First-principles data

Formula; Symmetry; Case; Theory; Density [g/cm³]; Mean distance to the nearest neighbour [Å]; Shortest distance from Si to its first shell of neighbours [Å]; Longest distance from Si to its first shell of neighbours [Å]; Strain normal to the (001) plane [%]
CoNi₃Si₈; #221; biaxially strained by -0.5% in the (001) plane; PBE; 4.850; 2.326; 2.320; 2.344; 0.550